{"formula": "reactant complex of the gas-phase reaction HfCp2Cl2 + Si(NH2)4 → Hf(NHSi(NH2)3)Cp2Cl + HCl", "case": "singlet; second reactant: a molecular model of an amino group; surface modeled: silicon nitride", "xc": "ωB97X-D3(BJ)", "scissile Hf–Cl bond distance [Å]": 2.59, "Mayer bond order of the Hf–Cl bond broken in the reaction": 0.84, "scissile H–N bond distance [Å]": 1.02, "Mayer bond order of the H–N bond broken in the reaction": 0.88, "r_Hf–N (bond formed during the reaction) [Å]": 2.38, "Mayer bond index of the Hf-N bond that the reaction creates": 0.51}